## reaction Ru(CH2CHCHCH2)(PhEt)* → Ru(PhEt)* + CH2CHCHCH2* on Ru(10-15) precovered with 5.9 NH per nm², 1.69 nm² cell, PhEt: ethylbenzene
optB88-vdW//rev-vdW-DF2 results
remark: the same calculation in rev-vdW-DF2 missed its lab check on clean surfaces' barriers; the layer rearranges into a higher form than its reference, and a lower one may exist; the search may have missed a lower arrangement of the layer
activation barrier from the adsorbed reactant: 0.47 eV
energy of the transition state relative to the gas-phase reactant: -2.49 eV

## bond-breaking step BH3* → BH2* + H* on iodine-precovered molybdenum (321), 6.3 I nm⁻², lateral cell area: 1.11 nm²
optB88-vdW//rev-vdW-DF2 results
remark: the same calculation in rev-vdW-DF2 missed its lab check on clean surfaces' barriers
activation barrier from the adsorbed reactant: 0.28 eV
reverse activation barrier from the separately adsorbed products: 0.73 eV
energy of the transition state less that on the clean surface, both relative to the gas: 0.89 eV

## reaction Ir(MeCp)(chd)* → Ir(cyclo[CH2CHCHCHCHCH])(MeCp)* + H* on Ir(111) precovered with 5.6 CO per nm², 1.61 nm² cell, chd: 1,3-cyclohexadiene
rev-vdW-DF2 results
remark: this method missed its lab check on clean surfaces' barriers; includes a transfer of charge that depends on the cell, and is probably overstated
activation barrier from the adsorbed reactant: 0.07 eV

## the reaction SiCl2* → SiCl* + Cl* on Rh(100)
optB88-vdW//rev-vdW-DF2 results
remark: the same calculation in rev-vdW-DF2 missed its lab check; the saddle is mainly another motion than the bond's breaking
activation barrier from the adsorbed reactant: 0.23 eV
energy of the transition state relative to the gas-phase reactant: -3.29 eV